Simulation summary

Task: estimate the hybrid DFT (HSE06) result for AgTaS2 (P63/mmc).
Answer: calculated band gap with SOC 0.00 eV

Q: What does DFT (r2SCAN) give for YPuAs<sub>2</sub> (R-3m)?
A: The calculated band gap with SOC is 0.00 eV.

Task: estimate the DFT (r2SCAN) result for Pt<sub>3</sub>Ga<sub>2</sub>Sn (P2<sub>1</sub>/m).
Answer: calculated band gap with SOC 0.00 eV

Task: estimate the DFT (r2SCAN) result for ScNbSnC (P6<sub>3</sub>mc).
Answer: calculated band gap with SOC 0.00 eV

Q: What does DFT (r2SCAN) give for La<sub>8</sub>Sn<sub>5</sub>Sb (I-4)?
A: The calculated band gap with SOC is 0.00 eV.

Task: estimate the DFT (r2SCAN) result for ScMnAu<sub>4</sub> (P4/mmm).
Answer: calculated band gap with SOC 0.00 eV

Q: What does hybrid DFT (HSE06) give for Hg<sub>3</sub>Bi<sub>4</sub>Sb<sub>2</sub> (P-1)?
A: The calculated band gap with SOC is 0.00 eV.

Task: estimate the DFT (r2SCAN) result for Ti<sub>2</sub>Mn<sub>2</sub>Ir<sub>2</sub>ZnAl (P-4m2).
Answer: calculated band gap with SOC 0.00 eV